Ru2InGa4Al (Pnnm) (temperature: 300) was studied in derived from AMSET without the carriers' screening of phonons (r²SCAN's bands fitted to HSE06's, with spin-orbit coupling), and from the phonons' Boltzmann equation (r²SCAN), where its peak figure of merit with holes at 600 K for the lattice scaled from 300 K equals 0.55.

SrIr2O6 (P-31m, trigonal) was studied in r2SCAN, where its volume equals 14.1 Å³/atom.

Ca6FeN5 (P63/mcm) was studied in r2SCAN, where its shear modulus equals 39 GPa and its Young's modulus equals 101 GPa.

Within r²SCAN+U, KFe2SbO6 (R-3) is found to have a density of 3.97 g/cm³ and an energy above competing phases of 58 meV/atom.

Within r²SCAN+rVV10, a (10-17)-oriented surface of GeSe2 (R-3m, rhombohedral) is found to have a surface energy of 0.15 J/m2.

ZrTiO4 (P21) was studied in r2SCAN, where its electronic permittivity by r2SCAN equals 5.91.

Within HSE06, Ga3(SeO4)2F5 (C2/c) is found to have a magnetic moment of 0.00 μB/atom.

Re5RuB2 (Amm2, orthorhombic) was studied in time-dependent r²SCAN, where its main peak of electron energy loss by TDDFT equals 29.4 eV.

HfTi3TaN5 (Cm, monoclinic) was studied in r2SCAN, where its formation energy equals -1.75 eV/atom.

Mg2CdAs2 (Fdd2) was studied in DD-r²SCANH with spin-orbit coupling, where its theoretical band gap equals 1.48 eV.

Within r2SCAN, LaCu3O4 (Pm-3n, cubic) is found to have a volume of 11.9 Å³/atom.

Within r²SCAN+U, LiAlW2O8 (Cm, monoclinic) is found to have an electronic permittivity of 4.02, a lowest optical vibration at Γ of -26 cm⁻¹ and a highest vibration at Γ, with the longitudinal shift of 1052 cm⁻¹.

Cd2GeSiAs4 (I-4, tetragonal) (wavelength: 850, thickness: 800, diameter: 10, bias: 2.8, gap: HSE06, bands: hse06) was studied in HSE06, with r²SCAN's spin-orbit correction, where its theoretical band gap in the photodiode equals 0.97 eV.

Within r2SCAN, BaSn7S8 (Cm) is found to have a magnetic moment of 0.00 μB/atom.

YThH4 (P4/mmm, tetragonal) (spin-orbit: if heavy) was studied in the Boltzmann equation for a metal (on r²SCAN's electron-phonon coupling, with PBEsol's spin-orbit correction), where its phonon-limited resistivity at 300 K equals 12.90 μΩ cm, its phonon-limited resistivity at 300 K along the best direction in r2SCAN, with any correction for spin-orbit coupling equals 12.63 μΩ cm, its ratio of the highest to the lowest resistivity by direction in r2SCAN, with any correction for spin-orbit coupling equals 1.03, its mean free path of electrons at 300 K in r2SCAN, with any correction for spin-orbit coupling equals 16.2 nm, its Drude lifetime of the electrons at 300 K in r2SCAN, with any correction for spin-orbit coupling equals 26.3 fs and its resistivity at 300 K of a square wire 8 nm wide in r2SCAN, with any correction for spin-orbit coupling equals 22.8 μΩ cm.

Within r²SCAN+rVV10, PdAu2Si2Se6 (Pbam) (temperature: 300) is found to have a lattice thermal conductivity in its best direction at 300 K by the Boltzmann equation in r2SCAN of 3.55 W/(m K), a mean lattice thermal conductivity with one isotope of each element at 300 K by the Boltzmann equation in r2SCAN of 2.13 W/(m K), a share of the heat-carrying phonons' scattering that is by four-phonon collisions at 300 K by the Boltzmann equation in r2SCAN of 16.4 %, a free path beyond which half of the heat is carried at 300 K by the Boltzmann equation in r2SCAN of 18.5 nm, a lattice thermal conductivity along a at 300 K by the Boltzmann equation in r2SCAN of 0.81 W/(m K) and a lattice thermal conductivity along b at 300 K by the Boltzmann equation in r2SCAN of 1.83 W/(m K).

Within r²SCAN+D4, the (001) surface of GeClF (Pnma) is found to have a surface energy of 0.16 J/m2.

NiNb2O6 (P2_1/c, monoclinic) was studied in r²SCAN+U, where its density equals 5.51 g/cm³ and its energy above competing phases equals 23 meV/atom.

Li3Pd2Be13 (P-6m2) was studied in r2SCAN, where its mean linear thermal expansion at 300 K in the full quasi-harmonic approximation by r2SCAN equals 13.7 10⁻⁶/K and its share of the positive part of the expansion at 300 K that modes with a negative Grüneisen parameter cancel, by r2SCAN equals 0.00 %.

Within Boltzmann equation in r²SCAN+U, WOF2 (I4/m) (temperature: 300) (remark: without scattering by spins) is found to have a mean lattice thermal conductivity at 300 K by the Boltzmann equation in r2SCAN+U of 8.93 W/(m K), a lattice thermal conductivity in r2SCAN+U at 300 K in the worst direction of 7.65 W/(m K) and a ratio of the lattice thermal conductivity in r2SCAN+U at 300 K in the best direction to that in the worst of 1.5.

Bi2GaO5 (Cmc21) was studied in r²SCAN+rVV10, where its volume equals 13.9 Å³/atom.

Er2SnS5 (Imm2, orthorhombic) was studied in r2SCAN, where its shear modulus equals 25 GPa and its Young's modulus equals 63 GPa.

Within r²SCAN+DMFT at 600 K, paramagnetic, with an assumed rate for phonons, RuO2H (P21) (remark: with mostly assumed scattering) is found to have a resistivity at 600 K by DMFT of 971 μΩ cm and a Seebeck coefficient at 600 K by DMFT of -69 μV/K.

Within r²SCAN+rVV10, SiPF7 (R3m, rhombohedral) is found to have a density of 2.21 g/cm³, an energy above competing phases of 26 meV/atom and a cohesive energy of 4.61 eV/atom.

Within r2SCAN, LiPtIn2 (Fm-3m, cubic) is found to have a magnetic moment of 0.00 μB/atom.

L12 Mg3In was studied in r2SCAN, where its volume equals 22.2 Å³/atom.

HfSnO4 (Pmmm, orthorhombic) was studied in r2SCAN, where its lattice thermal conductivity in its best direction at 300 K by the Boltzmann equation in r2SCAN equals 36.31 W/(m K).

Within r2SCAN, BaPbTiNbO6 (F-43m) is found to have a formation energy of -2.83 eV/atom.

Within Boltzmann equation in PET-MAD, on a structure that the potential relaxed and DFT didn't, CsRb2GaOS2 (P2_1/c, monoclinic) (temperature: 300) is found to have a share of the lattice thermal conductivity that is tunnelling between modes at 300 K by the Boltzmann equation in a learned potential of 33.75 %, a share of the heat-carrying phonons' scattering that is by four-phonon collisions at 300 K by the Boltzmann equation in a learned potential of 11.1 %, a free path beyond which half of the heat is carried at 300 K by the Boltzmann equation in a learned potential of 11.7 nm, a lattice thermal conductivity along a at 300 K by the Boltzmann equation in a learned potential of 0.51 W/(m K), a lattice thermal conductivity along b at 300 K by the Boltzmann equation in a learned potential of 0.43 W/(m K) and a lattice thermal conductivity along c at 300 K by the Boltzmann equation in a learned potential of 0.55 W/(m K).

Cd2Se3S (Pc, monoclinic) was studied in r²SCAN+rVV10, where its formation energy equals -0.47 eV/atom.

Li2InGa2Ge2P (P3m1, trigonal) was studied in vdW-DF3-opt2, where its density equals 4.65 g/cm³, its energy above competing phases equals 45 meV/atom and its states at Fermi level equals 0.01 per eV per atom.

Zr3TiTe4 (P-6m2, hexagonal) was studied in r2SCAN, where its bulk modulus equals 98 GPa.